First-principles data

crystal, symmetry, system, method, remark, result
SnTaSSe3, Pm, "two-dimensional (2D) nanosheet, 1-layer slab", r2SCAN+D3(BJ), -, nearest-neighbor distance averaged over all atoms 2.565 Å; thickness t measured between outermost atomic centres 3.107 Å; cell parameter a 3.637 Å; b 6.715 Å
ScKSe2, -, "(11-20) thin film, thickness: approx. 14 Å, indexing: ordered cell", PBEsol, -, cell parameter a 6.796 Å; b 7.670 Å; nearest-neighbor distance averaged over all atoms 2.762 Å; thickness t measured between outermost atomic centres 12.55 Å
Al7Ni, Fm-3m, "neutral Ni vacancy defect (Vac_Ni), in the aluminum-rich limit, using a cell of 64 atoms", r2SCAN+rVV10, -, formation energy 0.60 eV
(110)-oriented Cd2BeO3 surface, Cmc21, 5.0 Å thin film, HSE06, -, surface energy per unit area 1.14 J/m2
InLa5Te4, I4/m, "S replacing Te (S_Te), 1 out of 16", LDA, -, "near-Fermi-level density of states (DOS, window half-width ≈ 0.4 eV) 0.478 states/eV per atom"
Al4Rh3Ru, Pmmm, "neutral Rh vacancy defect (Vac_Rh) (site 2 of 2), 32-atom cell, chemical potentials of the pure elements", PBEsol, -, formation energy 2.56 eV
MgCu2In, P63/mmc, "Ag substituting for Cu, 1 in 12", r2SCAN+rVV10, -, "near-Fermi-level density of states (DOS, window half-width ≈ 0.4 eV) 0.266 states/eV per atom"
HgRb2GeSe4, -, "(001) thin film, thickness: approx. 14 Å, indexing: ordered cell", PBEsol, -, cell parameter a 8.178 Å; nearest-neighbor distance averaged over all atoms 2.643 Å; thickness t measured between outermost atomic centres 13.55 Å
NbZnF6, P312, "neutral interstitial O (O_i), 24-site supercell", r2SCAN, -, "near-Fermi-level density of states (DOS, window half-width ≈ 0.4 eV) 0.553 states/eV per atom"
(100)-oriented Y2La2Ge2O surface, I4/mmm, 6.8 Å thin film, r2SCAN, -, surface energy per unit area 1.11 J/m2
AlBP2, Pmn21, -, r2SCAN+D3(BJ), -, mean atomic volume 15.6 Å³/atom
FrLiWO4, I-4, "neutral Li-on-W antisite, 28-atom cell", LAK, doubtful: the cell's symmetry or starting geometry may have kept it from a lower structure, cell spin magnetic moment 5 μ_B; maximum site-projected spin moment 1.071 μ_B
Na3Cu3P2Se2S6, P1, -, PET-OMat-S+D3(BJ) (machine-learned potential), -, S-wave velocity of the polycrystalline material 2.085 km s⁻¹; θD^el 256.6 K
IrCoSb2P2, Pc, -, r2SCAN, -, mean atomic volume 17.5 Å³/atom
PtNiAgAl3, P3m1, -, PET-OMat-S (machine-learned potential), -, mean atomic volume 14.9 Å³/atom
(100)-oriented SnFr2I4 surface, I4/mmm, 15.3 Å thin film, HSE06, -, ionization energy 5.00 eV
(110)-oriented MoVNb2 surface, F-43m, 8.9 Å thin film, HSE06, -, work function 4.56 eV
Sb3Te2, R-3m, -, PET-OMat-S (machine-learned potential), doubtful: it relaxed to a cell whose proportions differ from the given one's by over 8%, K0 38 GPa
La2Zr2GeO9, C2/m, -, r2SCAN, -, cell parameter a 17.63 Å; b 6.149 Å; c 7.851 Å; lattice parameter β (conventional cell) 111.0 degrees
(11-20)-oriented HgCd3S2Se2 surface, R3m, 4.2 Å thin film, HSE12, doubtful: it includes the strain energy of another functional's geometry, surface energy per unit area 0.25 J/m2
Ni2Mg5Sr, C2/m, -, r2SCAN, -, mean atomic volume 21.6 Å³/atom
Sc6Te5BrS6, C2/m, small pair separation, HSE06, -, "near-Fermi-level density of states (DOS, window half-width ≈ 0.4 eV) 0.176 states/eV per atom"
6R-tantalum(IV) sulfide, R3m, "Cr replacing Ta (Cr_Ta) (site 1 of 2), 1 out of 8", SevenNet-0 (machine-learned potential), doubtful: it includes the strain energy of another functional's geometry, substitutional energy 1.02 eV
4H(b)-tantalum(IV) selenide, -, "vanadium replacing Ta (site 2 of 2), doped with 6.25% vanadium", SCAN+rVV10, -, "near-Fermi-level density of states (DOS, window half-width ≈ 0.4 eV) 0.450 states/eV per atom; spin polarization near the Fermi level 1.76 %; maximum site-projected spin moment 1.752 μ_B"